Calculated properties

1. a C vacancy near the interface of SiO2 on 4H-SiC(1-100), 0.2 Å into the 4H-SiC from interface 1, at a site bonded to 1 O + 3 Si: HSE06 (remark: one site in one model; one charge is only metastable; the defect moves or rebonds away from this site; its rebonding leaves an atom further out short of a bond; not converged with the cell's size; this method missed its lab check) E(0/-2) − E_V in terms of the 4H-SiC valence band edge 3.78 eV, (0/-2) level below E_C of 4H-SiC -0.65 eV, (0/-2) charge transition level above the VBM of amorphous SiO₂ 5.93 eV, energy from the 0/-2 transition level up to the amorphous SiO₂ CBM 1.54 eV, E(-1/-2) − E_V in terms of the 4H-SiC valence band edge 3.76 eV, (-1/-2) level below E_C of 4H-SiC -0.62 eV